Si–N bond cleavage by aqueous H$_2$PO$_4$⁻ in the silicon nitride cluster model Si(NHSiH$_3$)(NH$_2$)$_2$-NHSiH$_3$, 3 further explicit waters, etchant at 1 mol/L, associative path / ωB97M-V/C-PCM//B3LYP-D4 (remark: this method missed its lab check) / Gibbs free energy of association of the separated reactants into the reactant complex at 25 °C: 18.2 kJ/mol / ΔG‡(TS1) vs. separated reactants (Si–O formation, 25 °C): 48.4 kJ/mol / free-energy difference at 25 °C (first intermediate, an adduct, minus separated reactants): -5.7 kJ/mol / relative free energy of the second transition structure (H transfer) at 25 °C, with the sum of the isolated reactants set to zero: 19.9 kJ/mol / relative Gibbs energy of the adduct INT2 (25 °C, separated reactants as zero): 20.8 kJ/mol / Int3 adduct free energy vs. free reactants (25 °C): 18.5 kJ/mol
GaAl7N8 in Cm, Pt on Ga's site, an ordered alloy, in the growth that favours it most, with chemical potentials relative to the elements of -1.36 eV for Pt and -0.27 eV for Ga / r²SCAN with HSE06 band edges (remark: not checked against measurements) / charge-state +2 formation energy (E$_F$ at the VB maximum): 4.46 eV / charge-state +1 formation energy (E$_F$ at the VB maximum): 5.24 eV / charge-state 0 formation energy (E$_F$ at the VB maximum): 6.96 eV / charge-state -1 formation energy (E$_F$ at the VB maximum): 9.94 eV / charge-state -2 formation energy (E$_F$ at the VB maximum): 13.60 eV / formation energy with the Fermi level at midgap: 6.96 eV
pristine Al(111), ordered monolayer of the phosphonic acid C4H11O3P (R-PO(OH)2 → RPO3* + H2, R = butyl) / optB88-vdW on rev-vdW-DF2 geometries (remark: not checked against measurements; a thicker slab binds a little more weakly; a small difference, which magnifies errors) / differential reaction energy per molecule from 3.63 to 4.15 molecules/nm² (negative = favorable): -3.9 eV
reaction of GeCl4 with (CH3)2NNH2 to form GeCl3NHN(CH3)2 and HCl in the gas phase / transition-state theory with Eckart tunneling on r²SCAN-D4//ωB97X-D3(BJ) (remark: the same calculation in ωB97M-V missed its lab check on rates) / log10 k$_{HPL}$ at 100 °C (k in cm³/molecule/s): -22.1 / log10 k$_{HPL}$ at 200 °C (k in cm³/molecule/s): -20.6 / log10 k$_{HPL}$ at 300 °C (k in cm³/molecule/s): -19.6 / log10 k$_{HPL}$ at 400 °C (k in cm³/molecule/s): -18.9
monoclinic zirconium oxide, Mo incorporated on the Zr sublattice, in its lowest form at each charge / HSE06 (remark: not checked against measurements) / double donor level (+2/+1) above E$_v$: 2.10 eV / shift per unit pressure of the (+2/+1) defect level measured from the valence band edge, E$_T$ − E$_V$: -4 meV/GPa / pressure coefficient of the energy separation from the (+2/+1) level up to the CBM: 1 meV/GPa
•Si≡Si3 defect near the HfO$_2$/Si(001) interface, 0.6 Å into the Si from interface 1, the upper (001) face of Si against HfO2, total charge -1, reaction: Si-H + H in a bond of the channel → bare Si + H2 / r2SCAN (remark: one path at one site in one model; the same calculation in HSE06 missed its lab check) / energy of the initial state relative to the neutral dangling bond alone, H2 in the gas and an electron at the conduction edge of Si: 0.23 eV / energy of the transition state relative to the neutral dangling bond alone, H2 in the gas and an electron at the conduction edge of Si: 1.03 eV
the reaction MoCp2Cl2* → Mo(cyclo[CCHCHCHCH])CpCl2* + H* on Mo(110) precovered with 11.4 H per nm², 1.75 nm² cell / r²SCAN+rVV10//rev-vdW-DF2 (remark: the same calculation in rev-vdW-DF2 missed its lab check on clean surfaces' barriers; an adsorbed state may be short-lived) / forward barrier E$_a$,fwd, referenced to the adsorbed reactant: 0.93 eV
clean AlN(0001)-2×2 with Al adatoms, reaction PH3(g) → PH2* + H* (dissociative adsorption; PH2 goes to the Al rest atom and H to the Al adatom) at an adatom and the nearest rest atom (bare Al and bare Al), 1.00 nm² cell / transition-state theory on RPBE//r²SCAN+rVV10 (remark: r2SCAN+rVV10 missed its lab check on barriers; a lower path may exist; one fragment hasn't reached its own site) / log10(r/s⁻¹) per free site from the gas at 1 Torr and 1350 °C: 2.5 / log10(r/s⁻¹) per free site from the gas at 1 Torr and 1600 °C: 2.6 / base-10 log of the elementary-step rate constant, in s⁻¹, from the adsorbed initial state at 1100 °C: 11.2 / base-10 log of the elementary-step rate constant, in s⁻¹, from the adsorbed initial state at 1350 °C: 11.5 / base-10 log of the elementary-step rate constant, in s⁻¹, from the adsorbed initial state at 1600 °C: 11.8